Computed values

crystal; symmetry; system; functional; electronic DOS in a window of about ±0.2 eV centered on the Fermi energy [states/eV per atom]
Ti₂Ni₇; C2/m; -; LDA; 0.979
TiPtSe2Te2; P3m1; -; TM; 0.336
Nb₂Se₃; P2₁/m; +1.2% biaxial strain in the (100) plane; optB88-vdW; 0.523
Cu2Te; Cmcm; -; LDA; 0.424